crystal, space group, system, method, remark, result
Al₃NiCu₂, #123, -, optPBE-vdW, without LO-TO splitting, highest-frequency Γ mode without LO–TO splitting 348 cm-1
Sn₄NiPd, #123, +2.25% uniaxial strain along [001], r2SCAN meta-GGA, -, DOS near EF (about ±0.2 eV) 0.390 states/eV per atom; total energy per atom referenced to zero strain 3.252 meV per atom; applied uniaxial stress (σ > 0 for tension) 2.159 GPa
FeNaClBr₃, #1, -, GGA-PBEsol, -, mean atomic volume 34.1 A^3/atom
FeRh₄La₂P₃, #115, -, AM05, -, magnetic moment per atom 0.29 μB per atom
InCs₂Cl₅, #123, -, HSE06 hybrid DFT, -, me* 0.62 m_0
Pd₃Ni₂Co₄, #71, -, r2SCAN meta-GGA, -, magnetic moment per atom 1.13 μB per atom
Ti4SnS10, C2/m, on the lattice of Hf4SnS10, rev-vdW-DF2, -, theoretical direct band gap 0.573 eV
MoReIrGe, F-43m, -, rSCAN, -, mean atomic volume 14.7 A^3/atom